First-principles data

Ta2MoO8 (space group Cmm2), on the lattice of V2MoO8 | r2SCAN meta-GGA | avg. NN distance rNN: 1.803 angstrom | ⟨dNN⟩ (Ta site, 5-fold coordination): 1.912 angstrom
Pd2Fe7 (space group P-31m, trigonal), cell parameters taken from Co2Fe7 | r2SCAN meta-GGA | avg. NN distance rNN: 2.382 angstrom
Pt4S3Se3Te2 (space group P3m1, trigonal), cell parameters taken from Hf4S3Se3Te2 | r²SCAN+rVV10 | avg. NN distance rNN: 2.510 angstrom | first-shell ⟨d⟩ at the Pt site: 2.511 angstrom
Zr2SSe2Te (space group Pm, monoclinic), uniaxially strained by +2.4% along [001], zero transverse strain | r²SCAN+D3(BJ) | avg. NN distance rNN: 2.670 angstrom | minimum distance from Se to its nearest neighbors: 2.675 angstrom | maximum first-shell bond length around selenium: 2.714 angstrom
RbNbO3 (space group R3m, rhombohedral), cell parameters taken from KNbO3 | r2SCAN meta-GGA | avg. NN distance rNN: 2.070 angstrom | ⟨dNN⟩ (Rb site, 12-fold coordination): 2.845 angstrom
stannite Cu2ZnSnSe4, uniaxially strained by -2.4% along [110], zero transverse strain | DFT (PBEsol) | avg. NN distance rNN: 2.397 angstrom | minimum distance from Sn to its nearest neighbors: 2.571 angstrom | maximum first-shell bond length around tin: 2.581 angstrom
ScPdAg (space group Cmcm, orthorhombic), applied [010]–[100] shear of +3% | r2SCAN meta-GGA | avg. NN distance rNN: 2.793 angstrom | minimum distance from Ag to its nearest neighbors: 2.795 angstrom | maximum first-shell bond length around silver: 3.502 angstrom
LuScSe2BrCl (space group Pmm2, orthorhombic), cell parameters taken from LuScS2BrCl | r²SCAN+D3(BJ) | avg. NN distance rNN: 2.593 angstrom | ⟨dNN⟩ (Se site, 4-fold coordination): 2.681 angstrom
Ca2AlBiO6 (space group I4/m, tetragonal), cell parameters taken from Sr2AlBiO6 | HSE06 hybrid DFT | avg. NN distance rNN: 2.072 angstrom | ⟨dNN⟩ (Ca site, 8-fold coordination): 2.639 angstrom
InAl3N2P2 (space group Cm, monoclinic), cell parameters taken from InAl3N2As2 | r2SCAN meta-GGA | avg. NN distance rNN: 2.133 angstrom | ⟨dNN⟩ (P site, 4-fold coordination): 2.385 angstrom
Pt3Ag2Cu (space group P-3m1, trigonal), uniaxially strained by +2% along [11-20], zero transverse strain | r2SCAN meta-GGA | avg. NN distance rNN: 2.704 angstrom | minimum distance from Pt to its nearest neighbors: 2.625 angstrom | maximum first-shell bond length around platinum: 2.903 angstrom
WAlO4 (space group C2/m), +1.5% shear strain between [100] and [010] | HSE06 hybrid DFT | avg. NN distance rNN: 1.895 angstrom | minimum distance from Al to its nearest neighbors: 1.886 angstrom | maximum first-shell bond length around aluminum: 1.919 angstrom
L12 Ni3Fe, uniaxially strained by -3% along [110], zero transverse strain | r2SCAN meta-GGA | avg. NN distance rNN: 2.410 angstrom | minimum distance from Fe to its nearest neighbors: 2.410 angstrom | maximum first-shell bond length around iron: 2.485 angstrom
CaCu4As2 (space group R-3m, rhombohedral), applied [0001]–[1-100] shear of +2.25% | r2SCAN meta-GGA | avg. NN distance rNN: 2.509 angstrom | minimum distance from Cu to its nearest neighbors: 2.427 angstrom | maximum first-shell bond length around copper: 3.091 angstrom
CoNiAl2 (space group P4/mmm), on the lattice of CoNiZn2 | r2SCAN meta-GGA | avg. NN distance rNN: 2.459 angstrom | ⟨dNN⟩ (Al site, 8-fold coordination): 2.459 angstrom
AlCl2I (space group C2/m), on the lattice of GaCl2I | r²SCAN+D3(BJ) | avg. NN distance rNN: 2.227 angstrom | ⟨dNN⟩ (Al site, 4-fold coordination): 2.273 angstrom
Mg2Zn3SSe4 (space group R3m, rhombohedral), ε_biax = +1.6% in the (10-10) plane, all other strains zero | HSE06 hybrid DFT | avg. NN distance rNN: 2.482 angstrom | minimum distance from Zn to its nearest neighbors: 2.374 angstrom | maximum first-shell bond length around zinc: 2.511 angstrom
CoSi2Al6 (space group P-62m), on the lattice of CoGa2Al6 | r2SCAN meta-GGA | avg. NN distance rNN: 2.514 angstrom | ⟨dNN⟩ (Si site, 9-fold coordination): 2.712 angstrom
YRhCuSi2 (space group I-4m2, tetragonal), cell parameters taken from YAuCuSi2 | r2SCAN meta-GGA | avg. NN distance rNN: 2.569 angstrom | ⟨dNN⟩ (Rh site, 4-fold coordination): 2.428 angstrom
triclinic Mg2V2O7, uniaxially strained by +1.6% along [100], zero transverse strain | r2SCAN meta-GGA | avg. NN distance rNN: 1.760 angstrom | minimum distance from Mg to its nearest neighbors: 1.994 angstrom | maximum first-shell bond length around magnesium: 2.319 angstrom
V2CSe2 (space group R-3m, rhombohedral), cell parameters taken from Nb2CSe2 | r²SCAN+D3(BJ) | avg. NN distance rNN: 2.312 angstrom | ⟨dNN⟩ (V site, 3-fold coordination): 2.168 angstrom
In3Al2P2Sb3 (space group R3m, rhombohedral), cell parameters taken from In3Ga2P2Sb3 | r2SCAN meta-GGA | avg. NN distance rNN: 2.618 angstrom | ⟨dNN⟩ (Al site, 4-fold coordination): 2.625 angstrom
TaNi2 (space group P6/mmm, hexagonal), cell parameters taken from MoNi2 | r2SCAN meta-GGA | avg. NN distance rNN: 2.402 angstrom | ⟨dNN⟩ (Ta site, 14-fold coordination): 2.641 angstrom
Pt2PdSn (space group Pmmm, orthorhombic), cell parameters taken from Pt2PdAl | r2SCAN meta-GGA | avg. NN distance rNN: 2.714 angstrom | ⟨dNN⟩ (Sn site, 12-fold coordination): 2.748 angstrom
Hf3V2CN4 (space group P3m1), on the lattice of Nb3V2CN4 | DFT (PBEsol) | avg. NN distance rNN: 2.132 angstrom | ⟨dNN⟩ (Hf site, 6-fold coordination): 2.217 angstrom
VCoSi (space group F-43m), +2.4% biaxial strain in the (001) plane, other dimensions held | r2SCAN meta-GGA | avg. NN distance rNN: 2.368 angstrom | minimum distance from Co to its nearest neighbors: 2.368 angstrom | maximum first-shell bond length around cobalt: 2.368 angstrom
scheelite-type BaMoO4 (space group I41/a), +1.5% biaxial strain in the (001) plane, other dimensions held | r2SCAN meta-GGA | avg. NN distance rNN: 1.941 angstrom | minimum distance from Mo to its nearest neighbors: 1.775 angstrom | maximum first-shell bond length around molybdenum: 1.775 angstrom
In3AlPSb3 (space group Amm2, orthorhombic), cell parameters taken from In3AlAsSb3 | r2SCAN meta-GGA | avg. NN distance rNN: 2.645 angstrom | ⟨dNN⟩ (P site, 4-fold coordination): 2.633 angstrom
CdWS4 (space group I41/a) | HSE06 hybrid DFT | avg. NN distance rNN: 2.252 angstrom | a: 5.486 angstrom | ⟨dNN⟩ (Cd site, 8-fold coordination): 3.217 angstrom
InAl3Bi4 (space group Cm, monoclinic), cell parameters taken from InAl3Sb4 | r2SCAN meta-GGA | avg. NN distance rNN: 2.688 angstrom | ⟨dNN⟩ (Bi site, 4-fold coordination): 2.716 angstrom
TaInS2 (space group P-6m2, hexagonal), uniaxially strained by +2.4% along [0001], zero transverse strain | r2SCAN meta-GGA | avg. NN distance rNN: 2.588 angstrom | minimum distance from In to its nearest neighbors: 2.944 angstrom | maximum first-shell bond length around indium: 2.944 angstrom
Cu2Ga2STe3 (space group C2, monoclinic), applied [100]–[010] shear of +5.4% | HSE06 hybrid DFT | avg. NN distance rNN: 2.429 angstrom | minimum distance from Cu to its nearest neighbors: 2.317 angstrom | maximum first-shell bond length around copper: 2.667 angstrom